Relaxed structures from a DFT study of these cases:
- Ag on Pt's site in PtAl2 (Fm-3m)
- Ag on Al's site in PtAl2 (Fm-3m)
- dissolved Ag in PtAl2 (Fm-3m)
- Ag migration by the vacancy mechanism in PtAl2 (Fm-3m)

They can include metastable forms and reference structures, such as a clean host or a free molecule. Learned potentials proposed many of the starting structures, and made any amorphous part.

The perfect supercell (64 Al and 32 Pt atoms), relaxed in r2SCAN:
96
Lattice="0 -11.8117 0 -11.8117 0 0 0 0 -11.8117" pbc="T T T"
Al -10.339 -10.335 -10.336
Al -7.386 -10.335 -10.336
Al -4.433 -10.335 -10.335
Al -1.48 -10.335 -10.335
Al -10.339 -7.383 -10.336
Al -7.386 -7.383 -10.336
Al -4.433 -7.382 -10.336
Al -1.48 -7.383 -10.336
Al -10.339 -4.429 -10.336
Al -7.386 -4.429 -10.336
Al -4.433 -4.429 -10.336
Al -1.48 -4.429 -10.336
Al -10.339 -1.477 -10.336
Al -7.386 -1.477 -10.336
Al -4.433 -1.477 -10.335
Al -1.48 -1.477 -10.335
Pt -5.91 -8.859 -8.859
Pt -0.004 -8.859 -8.859
Pt -8.863 -5.906 -8.859
Pt -2.957 -5.906 -8.859
Pt -5.91 -2.953 -8.859
Pt -0.004 -2.953 -8.859
Pt -8.863 0 -8.859
Pt -2.957 0 -8.859
Al -10.339 -10.335 -7.383
Al -7.386 -10.335 -7.383
Al -4.433 -10.335 -7.383
Al -1.48 -10.335 -7.383
Al -10.339 -7.382 -7.383
Al -7.386 -7.383 -7.383
Al -4.433 -7.382 -7.383
Al -1.48 -7.382 -7.383
Al -10.339 -4.43 -7.383
Al -7.386 -4.43 -7.383
Al -4.433 -4.43 -7.383
Al -1.48 -4.429 -7.383
Al -10.339 -1.477 -7.383
Al -7.386 -1.477 -7.383
Al -4.433 -1.477 -7.383
Al -1.48 -1.477 -7.383
Pt -8.863 -8.859 -5.906
Pt -2.957 -8.859 -5.906
Pt -5.91 -5.906 -5.906
Pt -0.004 -5.906 -5.906
Pt -8.863 -2.953 -5.907
Pt -2.957 -2.953 -5.906
Pt -5.91 0 -5.906
Pt -0.004 0 -5.906
Al -10.339 -10.335 -4.43
Al -7.386 -10.335 -4.43
Al -4.433 -10.335 -4.43
Al -1.481 -10.335 -4.43
Al -10.339 -7.383 -4.43
Al -7.386 -7.382 -4.43
Al -4.433 -7.383 -4.43
Al -1.48 -7.383 -4.43
Al -10.339 -4.43 -4.43
Al -7.386 -4.43 -4.43
Al -4.433 -4.429 -4.43
Al -1.48 -4.43 -4.43
Al -10.339 -1.477 -4.43
Al -7.386 -1.477 -4.43
Al -4.433 -1.476 -4.43
Al -1.481 -1.477 -4.43
Pt -5.91 -8.859 -2.953
Pt -0.004 -8.859 -2.954
Pt -8.863 -5.906 -2.954
Pt -2.957 -5.906 -2.953
Pt -5.91 -2.953 -2.953
Pt -0.004 -2.953 -2.954
Pt -8.863 0 -2.954
Pt -2.957 0 -2.953
Al -10.339 -10.336 -1.477
Al -7.386 -10.335 -1.477
Al -4.434 -10.335 -1.477
Al -1.48 -10.335 -1.477
Al -10.339 -7.383 -1.477
Al -7.386 -7.382 -1.477
Al -4.433 -7.383 -1.477
Al -1.48 -7.383 -1.477
Al -10.339 -4.43 -1.477
Al -7.386 -4.429 -1.477
Al -4.433 -4.429 -1.477
Al -1.48 -4.429 -1.477
Al -10.339 -1.476 -1.477
Al -7.386 -1.477 -1.477
Al -4.433 -1.476 -1.477
Al -1.48 -1.476 -1.477
Pt -8.863 -8.859 -0.001
Pt -2.957 -8.859 0
Pt -5.91 -5.906 0
Pt -0.004 -5.906 -0.001
Pt -8.863 -2.953 -0.001
Pt -2.957 -2.953 -0.001
Pt -5.91 0 0
Pt -0.004 0 0
